First-principles data

Compound & Symmetry & Case & Method & Remark & Isotropic part of the ¹⁷O hyperfine tensor [MHz] & ¹⁷O anisotropic HFCC A_aniso (A∥ = A_iso + 2A_aniso) [MHz] & Voronoi spin population of the atom [electrons] \\
\hline
HfO2 & Pca21 & N on O's site next to N on O's site, charge +3, spin 1/2, on the O site with 3 Hf at a mean 2.10 Å and the O site with 4 Hf at a mean 2.18 Å, about C1 symmetry, nucleus: O with 3 Hf at 2.02 to 2.10 Å, 2.87 Å from the atom with the most spin & PBEsol on HSE06 geometries & the electron may be partly the host's own & -6.53 & -2.66 & 0.017 \\